DFT results

We ran r²SCAN+D3(BJ)-ATM+SOC on Mo3Cd in Pm-3n (remark: doubtful: the average over energy may be far from the value at the Fermi level itself, and can even change the other way) and found that its density of states within about 0.4 eV of the Fermi energy is 0.603 states/eV per atom.

We ran LDA (VWN) on ordered Al0.5In0.5B2 in Pmmm (SL with (m, n) = (1, 1)) and found that its density of states within about 0.4 eV of the Fermi energy is 0.160 states/eV per atom.

We ran r²SCAN on NbMoRu2Co2 in P-3m1 (SL with (m, n) = (2, 2)) (remark: doubtful: the average over energy may be far from the value at the Fermi level itself, and can even change the other way) and found that its density of states within about 0.4 eV of the Fermi energy is 0.655 states/eV per atom.

In experiments on MnCo2Ge (Fm-3m), the ordered moment is 3.6 μB (L21, for Mn). When MnCo2Ge in Fm-3m is calculated with r²SCAN, the density of states within about 0.4 eV of the Fermi energy is 0.376 states/eV per atom, the spin polarization around the Fermi energy is 59.61 % and the largest local spin magnetic moment μ_spin is 3.152 μ_B.